First-principles data

Crystal; Case; Functional; Remark; Intensity-weighted average harmonic wavenumber [1/cm]; ω_harm (D in place of H) [1/cm]
Q³ α-cristobalite SiO2(101) surface (4.9 SiOH nm⁻²); "band of the rock of CH3 bonded to C (mixed with the C-C stretch of CH3 bonded to C; the 2nd highest in wavenumber of 3 such; 2 modes per cell) at the reacting site after the step O-HfCl3* + iPrOH → O-HfCl2(OiPr)* + HCl (earlier: HfCl4 binds at O-H and loses Cl as HCl), cell area 1.6 nm²"; r2SCAN+rVV10; "such values missed their lab check in r2SCAN+rVV10; the product may have lower forms"; 925; 701